Simulation summary

Q: What does DFT (LDA) give for an anatase TiO₂ supercell of 8 formula units with 1 Al and 1 V substituting for Ti (energetically most favorable arrangement found, stress-free cell (P4̄2m), referred to ideal anatase axes with a ≤ b, mechanically clamped single-domain response at 0 K) (remark: the same calculation in r2SCAN+rVV10 missed its lab check; functionals disagree on whether it's polar)?
A: The permittivity between fields of ±1 MV/cm (along b) is 65.7, the polarization induced by 1 MV/cm (along b) is 5.73 μC/cm² and the energy density stored at 1 MV/cm (along b) is 2.74 J/cm³.

Q: What does DFT (PBEsol) give for rutile TiO2 ((100) film clamped to the lattice of IrO2, space group Pnn2, the ideal rutile cell's axes, single domain at 0 K and fixed strain) (remark: the same calculation in r2SCAN+rVV10 missed its lab check; the cell is polar, so this may be a frozen ferroelectric's response; undoped rutile TiO2 comes out much too soft)?
A: The permittivity between fields of ±1 MV/cm (normal to the film) is 74.1, the polarization induced by 1 MV/cm (normal to the film) is 6.47 μC/cm² and the energy density stored at 1 MV/cm (normal to the film) is 3.21 J/cm³.

Q: What does r2SCAN+rVV10 with PBEsol's Born charges and ε∞ give for NaCl-type MgO with 4 Ba substituted for Mg per 16 formula units (1 SQS cell, unstressed, sp. gr. P1, a_pc ≤ b_pc ≤ c_pc, monodomain, 0 K, const. strain) (remark: not checked against measurements; the rock-salt cell is probably only metastable; the rock-salt cell is partly reconstructed; r2SCAN+rVV10 misses the rise in permittivity seen in real (Be,Mg)O films)?
A: The permittivity between fields of ±1 MV/cm (along a) is 17.3, the polarization induced by 1 MV/cm (along a, in the stiffer sense) is 1.40 μC/cm², the energy density stored at 1 MV/cm (along a, in the stiffer sense) is 0.70 J/cm³, the polarization induced by 1 MV/cm (along a, in the softer sense) is 1.48 μC/cm² and the energy density stored at 1 MV/cm (along a, in the softer sense) is 0.75 J/cm³.

Q: What does DFT (LDA) give for rutile TiO₂ with 1 Ti replaced by Hf in a supercell of 8 formula units (single-domain (101) thin film with in-plane lattice fixed to that of IrO₂, P1̄ structure, axes as in undistorted rutile, 0 K, constant-strain conditions) (remark: the same calculation in r2SCAN+rVV10 missed its lab check; for one orientation of the dopants; undoped rutile TiO2 comes out much too soft)?
A: The permittivity between fields of ±1 MV/cm (normal to the film) is 215, the polarization induced by 1 MV/cm (normal to the film) is 18.99 μC/cm² and the energy density stored at 1 MV/cm (normal to the film) is 7.37 J/cm³.

Task: estimate the r2SCAN+rVV10 with PBEsol's Born charges and ε∞ result for a perovskite (SrHfO₃)_8 cell with Ga occupying 1 and Nb occupying 1 of the Hf positions (lowest arrangement found, stress-free, space group P-1, pseudocubic axes a ≤ b ≤ c, single domain at 0 K and fixed strain) (remark: not checked against measurements).
Answer: permittivity between fields of ±1 MV/cm (along c) 34.4, polarization induced by 1 MV/cm (along c) 2.96 μC/cm² and energy density stored at 1 MV/cm (along c) 1.48 J/cm³

Task: estimate the DFT (PBEsol) result for SrTiO₃ perovskite with 2 Gd on Sr sites and 1 strontium vacancy per 8 f.u. (lowest arrangement found, stress-free, space group Pmm2, pseudocubic axes a ≤ b ≤ c, single domain at 0 K and fixed strain) (remark: the same calculation in r2SCAN+rVV10 missed its lab check; the cell is polar, so this may be a frozen ferroelectric's response; omits the quantum motion that keeps real SrTiO3 non-polar).
Answer: permittivity between fields of ±1 MV/cm (along b) 85.4, polarization induced by 1 MV/cm (along b) 7.47 μC/cm² and energy density stored at 1 MV/cm (along b) 3.59 J/cm³

Q: What does r2SCAN+rVV10 with PBEsol's Born charges and ε∞ give for TiO₂ in the anatase structure with Ti-site substitution of 4 Ce per 8 f.u. (one special quasirandom structure, stress-free, space group P21, ideal anatase axes ordered a ≤ b, monodomain, fixed strain, T = 0 K) (remark: this method missed its lab check; the anatase cell is probably only metastable; the anatase cell is partly reconstructed; functionals disagree on how polar it is)?
A: The permittivity between fields of ±1 MV/cm (along c) is 29.2, the polarization induced by 1 MV/cm (along c) is 2.50 μC/cm² and the energy density stored at 1 MV/cm (along c) is 1.25 J/cm³.

Q: What does r2SCAN+rVV10 with PBEsol's Born charges and ε∞ give for anatase-type TiO₂ (film orientation: (001), biaxial strain: 0%, space group: I41/amd, axes: ideal anatase cell with a ≤ b, single domain, fixed strain, 0 K) (remark: this method missed its lab check)?
A: The permittivity between fields of ±1 MV/cm (normal to the film) is 27.8, the polarization induced by 1 MV/cm (normal to the film) is 2.37 μC/cm² and the energy density stored at 1 MV/cm (normal to the film) is 1.19 J/cm³.

Task: estimate the DFT (PBEsol) result for rutile TiO2 with 1 Al for Ti and 1 F for O in 8 formula units (lowest arrangement found, (110) film clamped to the lattice of IrO2, space group Cm, the ideal rutile cell's axes a ≤ b, single domain at 0 K and fixed strain) (remark: the same calculation in r2SCAN+rVV10 missed its lab check; the cell is polar, so this may be a frozen ferroelectric's response; undoped rutile TiO2 comes out much too soft).
Answer: permittivity between fields of ±1 MV/cm (normal to the film) 89.5, polarization induced by 1 MV/cm (normal to the film, in the stiffer sense) 7.68 μC/cm² and energy density stored at 1 MV/cm (normal to the film, in the stiffer sense) 3.73 J/cm³

Task: estimate the DFT (PBEsol) result for rutile TiO2 with 3 Ga for Ti and 1 interstitial Ga in 12 formula units (lowest arrangement found, stress-free, space group P1, the ideal rutile cell's axes a ≤ b, single domain at 0 K and fixed strain) (remark: the same calculation in r2SCAN+rVV10 missed its lab check; the rutile cell can't hold a distortion that may lower it; undoped rutile TiO2 comes out much too soft).
Answer: permittivity between fields of ±1 MV/cm (along c) 90.5, polarization induced by 1 MV/cm (along c, in the stiffer sense) 7.31 μC/cm², energy density stored at 1 MV/cm (along c, in the stiffer sense) 3.52 J/cm³, polarization induced by 1 MV/cm (along c, in the softer sense) 8.54 μC/cm² and energy density stored at 1 MV/cm (along c, in the softer sense) 4.27 J/cm³

Task: estimate the DFT (PBEsol) result for (Sr, Ta) co-doped anatase TiO₂ (1 Sr_Ti + 2 Ta_Ti in 16 f.u.) (stress-free C2 cell, most stable atomic arrangement found, axes from the ideal anatase lattice (a ≤ b), evaluated for a single domain at 0 K with strain clamped) (remark: the same calculation in r2SCAN+rVV10 missed its lab check).
Answer: permittivity between fields of ±1 MV/cm (along b) 52.2, polarization induced by 1 MV/cm (along b, in the stiffer sense) 4.47 μC/cm², energy density stored at 1 MV/cm (along b, in the stiffer sense) 2.22 J/cm³, polarization induced by 1 MV/cm (along b, in the softer sense) 4.60 μC/cm² and energy density stored at 1 MV/cm (along b, in the softer sense) 2.30 J/cm³

Q: What does r2SCAN+rVV10 with PBEsol's Born charges and ε∞ give for rutile TiO₂ with 1 Ti replaced by Sn in a supercell of 8 formula units (stress-free, space group C2/m, the ideal rutile cell's axes a ≤ b, single domain at 0 K and fixed strain) (remark: this method missed its lab check; undoped rutile TiO2 comes out much too soft)?
A: The permittivity between fields of ±1 MV/cm (along c) is 182, the polarization induced by 1 MV/cm (along c) is 16.02 μC/cm² and the energy density stored at 1 MV/cm (along c) is 7.31 J/cm³.

Q: What does DFT (PBEsol) give for rutile TiO2 with 7 Sn for Ti in 8 formula units (one quasi-random cell, stress-free, space group Immm, the ideal rutile cell's axes a ≤ b, single domain at 0 K and fixed strain) (remark: the same calculation in r2SCAN+rVV10 missed its lab check; undoped rutile TiO2 comes out much too soft)?
A: The permittivity between fields of ±1 MV/cm (along b) is 19.1, the polarization induced by 1 MV/cm (along b) is 1.60 μC/cm² and the energy density stored at 1 MV/cm (along b) is 0.81 J/cm³.

Q: What does DFT (LDA) give for anatase TiO2 with 1 Ca for Ti and 1 O vacancy in 12 formula units (lowest arrangement found, stress-free, space group Cm, the ideal anatase cell's axes a ≤ b, single domain at 0 K and fixed strain) (remark: the same calculation in r2SCAN+rVV10 missed its lab check)?
A: The permittivity between fields of ±1 MV/cm (along b) is 44.4, the polarization induced by 1 MV/cm (along b) is 3.85 μC/cm² and the energy density stored at 1 MV/cm (along b) is 1.92 J/cm³.

Q: What does r2SCAN+rVV10 with PBEsol's Born charges and ε∞ give for rutile TiO₂ with 2 Ti replaced by Al and 1 oxygen vacancy in a supercell of 16 formula units (lowest arrangement found, (110) film at -1% biaxial strain, space group Fmm2, the ideal rutile cell's axes a ≤ b, single domain at 0 K and fixed strain) (remark: this method missed its lab check; the rutile cell can't hold a distortion that may lower it; functionals disagree on how polar it is; for one orientation of the dopants; seems to include a switch that may be irreversible; the cell is polar, so this may be a frozen ferroelectric's response; undoped rutile TiO2 comes out much too soft)?
A: The permittivity between fields of ±1 MV/cm (normal to the film) is 131, the polarization induced by 1 MV/cm (normal to the film, in the stiffer sense) is 5.97 μC/cm² and the energy density stored at 1 MV/cm (normal to the film, in the stiffer sense) is 2.62 J/cm³.

Task: estimate the r2SCAN+rVV10 with PBEsol's Born charges and ε∞ result for a rutile-type TiO₂–HfO₂ superlattice with (001) interfaces (3 and 1 cation planes in turn, stress-free, space group Imma, the ideal rutile cell's axes a ≤ b, single domain at 0 K and fixed strain) (remark: this method missed its lab check; undoped rutile TiO2 comes out much too soft).
Answer: permittivity between fields of ±1 MV/cm (normal to the layers) 192, polarization induced by 1 MV/cm (normal to the layers) 16.94 μC/cm² and energy density stored at 1 MV/cm (normal to the layers) 7.32 J/cm³

Q: What does DFT (PBEsol) give for RP-phase Sr₂TiO₄ co-doped with 2 K at the Sr site and 2 Ta at the Ti site per 4 f.u. (lowest arrangement found, stress-free, space group Cm, the ideal Ruddlesden-Popper cell's axes a ≤ b, single domain at 0 K and fixed strain) (remark: the same calculation in r2SCAN+rVV10 missed its lab check; functionals disagree on whether it's polar; seems to include a switch that may be irreversible; the cell is polar, so this may be a frozen ferroelectric's response; its symmetry isn't settled)?
A: The permittivity between fields of ±1 MV/cm (along b) is 122, the polarization induced by 1 MV/cm (along b, in the stiffer sense) is 7.50 μC/cm², the energy density stored at 1 MV/cm (along b, in the stiffer sense) is 2.87 J/cm³, the polarization induced by 1 MV/cm (along b, in the softer sense) is 13.92 μC/cm² and the energy density stored at 1 MV/cm (along b, in the softer sense) is 3.12 J/cm³.

Task: estimate the r2SCAN+rVV10 with PBEsol's Born charges and ε∞ result for a rutile cell of 8 TiO₂ formula units with 1 Ti replaced with Ga and 1 Li inserted interstitially (lowest arrangement found, stress-free, space group P-1, the ideal rutile cell's axes a ≤ b, single domain at 0 K and fixed strain) (remark: this method missed its lab check; undoped rutile TiO2 comes out much too soft).
Answer: permittivity between fields of ±1 MV/cm (along b) 134, polarization induced by 1 MV/cm (along b) 11.75 μC/cm² and energy density stored at 1 MV/cm (along b) 5.10 J/cm³

Task: estimate the DFT (PBEsol) result for a rutile-type TiO₂–GeO₂ superlattice with (100) interfaces (7/1 cation-layer stacking, stress-free P2/m structure, axes of ideal rutile, monodomain, clamped-cell response at 0 K) (remark: the same calculation in r2SCAN+rVV10 missed its lab check; undoped rutile TiO2 comes out much too soft).
Answer: permittivity between fields of ±1 MV/cm (normal to the layers) 96.1, polarization induced by 1 MV/cm (normal to the layers) 8.42 μC/cm² and energy density stored at 1 MV/cm (normal to the layers) 4.18 J/cm³

Task: estimate the r2SCAN+rVV10 with PBEsol's Born charges and ε∞ result for anatase TiO2 with 2 Y for Ti and 2 interstitial Li in 8 formula units (lowest arrangement found, stress-free, space group P-1, the ideal anatase cell's axes a ≤ b, single domain at 0 K and fixed strain) (remark: this method missed its lab check; the anatase cell is partly reconstructed).
Answer: permittivity between fields of ±1 MV/cm (along a) 44.4, polarization induced by 1 MV/cm (along a) 3.84 μC/cm² and energy density stored at 1 MV/cm (along a) 1.92 J/cm³

Task: estimate the DFT (LDA) result for anatase TiO2 with 1 La for Ti and 1 F for O in 16 formula units (lowest arrangement found, stress-free, space group Pm, the ideal anatase cell's axes a ≤ b, single domain at 0 K and fixed strain) (remark: the same calculation in r2SCAN+rVV10 missed its lab check; the cell is polar, so this may be a frozen ferroelectric's response).
Answer: permittivity between fields of ±1 MV/cm (along a) 47.0, polarization induced by 1 MV/cm (along a, in the stiffer sense) 4.04 μC/cm², energy density stored at 1 MV/cm (along a, in the stiffer sense) 2.01 J/cm³, polarization induced by 1 MV/cm (along a, in the softer sense) 4.10 μC/cm² and energy density stored at 1 MV/cm (along a, in the softer sense) 2.05 J/cm³

Q: What does DFT (PBEsol) give for PbTiO₃ crystallized in a perovskite lattice ((001)-oriented film under -2% biaxial strain, space group P4mm, pseudocubic axes with a ≤ b, single domain, 0 K, constant strain) (remark: the same calculation in r2SCAN+rVV10 missed its lab check; the cell is polar, so this may be a frozen ferroelectric's response)?
A: The permittivity between fields of ±1 MV/cm (normal to the film) is 28.1, the polarization induced by 1 MV/cm (normal to the film, in the stiffer sense) is 2.34 μC/cm² and the energy density stored at 1 MV/cm (normal to the film, in the stiffer sense) is 1.15 J/cm³.

Task: estimate the r2SCAN+rVV10 with PBEsol's Born charges and ε∞ result for a rutile cell of 8 TiO₂ formula units with 2 Ti replaced with Y and 2 H inserted interstitially (lowest arrangement found, stress-free, space group Ima2, the ideal rutile cell's axes a ≤ b, single domain at 0 K and fixed strain) (remark: this method missed its lab check; undoped rutile TiO2 comes out much too soft).
Answer: permittivity between fields of ±1 MV/cm (along c) 56.9, polarization induced by 1 MV/cm (along c) 4.95 μC/cm² and energy density stored at 1 MV/cm (along c) 2.47 J/cm³

Task: estimate the r2SCAN+rVV10 with PBEsol's Born charges and ε∞ result for anatase TiO2 with 1 Ba for Ti and 2 interstitial H in 8 formula units (lowest arrangement found, stress-free, space group Cm, the ideal anatase cell's axes a ≤ b, single domain at 0 K and fixed strain) (remark: this method missed its lab check).
Answer: permittivity between fields of ±1 MV/cm (along a) 46.8, polarization induced by 1 MV/cm (along a) 4.05 μC/cm² and energy density stored at 1 MV/cm (along a) 2.01 J/cm³

Task: estimate the r2SCAN+rVV10 with PBEsol's Born charges and ε∞ result for NaCl-type MgO with 4 Be substituted for Mg per 16 formula units (one quasi-random cell, (001) film at 0% biaxial strain, space group P1, pseudocubic axes a ≤ b, single domain at 0 K and fixed strain) (remark: not checked against measurements; r2SCAN+rVV10 misses the rise in permittivity seen in real (Be,Mg)O films).
Answer: permittivity between fields of ±1 MV/cm (normal to the film) 9.91, polarization induced by 1 MV/cm (normal to the film, in the stiffer sense) 0.79 μC/cm² and energy density stored at 1 MV/cm (normal to the film, in the stiffer sense) 0.39 J/cm³

Task: estimate the r2SCAN+rVV10 with PBEsol's Born charges and ε∞ result for rutile TiO₂ with 2 Ti replaced by Sc and 1 oxygen vacancy in a supercell of 8 formula units (film orientation: (110), biaxial strain: -2%, configuration: lowest-energy found, space group: Imm2, axes: ideal rutile (a ≤ b), single domain, T: 0 K, strain fixed) (remark: this method missed its lab check; for one orientation of the dopants; undoped rutile TiO2 comes out much too soft).
Answer: permittivity between fields of ±1 MV/cm (normal to the film) 17.0, polarization induced by 1 MV/cm (normal to the film, in the stiffer sense) 1.41 μC/cm² and energy density stored at 1 MV/cm (normal to the film, in the stiffer sense) 0.70 J/cm³

Task: estimate the DFT (PBEsol) result for Al-doped, O-deficient anatase TiO₂ (2 Al_Ti + 1 V_O in 12 f.u.) (energetically most favorable arrangement found, stress-free cell (C2/m), referred to ideal anatase axes with a ≤ b, mechanically clamped single-domain response at 0 K) (remark: the same calculation in r2SCAN+rVV10 missed its lab check).
Answer: permittivity between fields of ±1 MV/cm (along b) 43.7, polarization induced by 1 MV/cm (along b) 3.78 μC/cm² and energy density stored at 1 MV/cm (along b) 1.89 J/cm³

Task: estimate the DFT (LDA) result for SrTiO₃ perovskite with 2 N on O sites and 1 oxygen vacancy per 4 f.u. (most favorable arrangement found, cell and ions relaxed, space group P1, pseudo-cubic axes with a ≤ b ≤ c, monodomain fixed-strain response at 0 K) (remark: the same calculation in r2SCAN+rVV10 missed its lab check; the cell is polar, so this may be a frozen ferroelectric's response; omits the quantum motion that keeps real SrTiO3 non-polar).
Answer: permittivity between fields of ±1 MV/cm (along c) 63.9, polarization induced by 1 MV/cm (along c, in the stiffer sense) 4.83 μC/cm², energy density stored at 1 MV/cm (along c, in the stiffer sense) 2.30 J/cm³, polarization induced by 1 MV/cm (along c, in the softer sense) 6.32 μC/cm² and energy density stored at 1 MV/cm (along c, in the softer sense) 3.25 J/cm³

Q: What does r2SCAN+rVV10 with PBEsol's Born charges and ε∞ give for rutile TiO₂ with 2 Ti replaced by Al and 1 oxygen vacancy in a supercell of 8 formula units (P1 configuration, lowest in energy of those found, (100) film with biaxial strain η = -1%, ideal rutile setting, single domain at T = 0 K and constant strain) (remark: this method missed its lab check; undoped rutile TiO2 comes out much too soft)?
A: The permittivity between fields of ±1 MV/cm (normal to the film) is 30.6, the polarization induced by 1 MV/cm (normal to the film, in the stiffer sense) is 2.52 μC/cm² and the energy density stored at 1 MV/cm (normal to the film, in the stiffer sense) is 1.24 J/cm³.

Task: estimate the DFT (LDA) result for Hf-doped SrTiO₃ perovskite (1 Hf replacing Ti per 4 f.u.) ((001) epilayer lattice-locked to LaNiO₃, P4 symmetry, pseudocubic axes ordered a ≤ b, one domain, strain held constant at 0 K) (remark: the same calculation in r2SCAN+rVV10 missed its lab check; for one orientation of the dopants; the cell is polar, so this may be a frozen ferroelectric's response; omits the quantum motion that keeps real SrTiO3 non-polar).
Answer: permittivity between fields of ±1 MV/cm (normal to the film) 39.6, polarization induced by 1 MV/cm (normal to the film, in the stiffer sense) 3.27 μC/cm² and energy density stored at 1 MV/cm (normal to the film, in the stiffer sense) 1.61 J/cm³

Q: What does DFT (LDA) give for rutile-type TiO₂ with 1 Y on the Ti sublattice and 1 F on the O sublattice per 16-formula-unit cell (Cm symmetry, lowest in energy of the configurations tested, zero-stress cell, axes as in ideal rutile (a ≤ b), single domain at constant strain and 0 K) (remark: the same calculation in r2SCAN+rVV10 missed its lab check; the rutile cell can't hold a distortion that may lower it; functionals disagree on how polar it is; the cell is polar, so this may be a frozen ferroelectric's response; undoped rutile TiO2 comes out much too soft)?
A: The permittivity between fields of ±1 MV/cm (along b) is 192, the polarization induced by 1 MV/cm (along b, in the stiffer sense) is 15.82 μC/cm², the energy density stored at 1 MV/cm (along b, in the stiffer sense) is 6.64 J/cm³, the polarization induced by 1 MV/cm (along b, in the softer sense) is 18.07 μC/cm² and the energy density stored at 1 MV/cm (along b, in the softer sense) is 7.37 J/cm³.

Task: estimate the DFT (LDA) result for SrTiO₃ crystallized in a perovskite lattice (monodomain epitaxial (111) film, misfit strain 0%, P1̄ symmetry, a ≤ b ≤ c in pseudocubic notation, at 0 K and constant strain) (remark: the same calculation in r2SCAN+rVV10 missed its lab check; functionals disagree on whether it's polar; omits the quantum motion that keeps real SrTiO3 non-polar).
Answer: permittivity between fields of ±1 MV/cm (normal to the film) 262, polarization induced by 1 MV/cm (normal to the film) 23.07 μC/cm² and energy density stored at 1 MV/cm (normal to the film) 8.97 J/cm³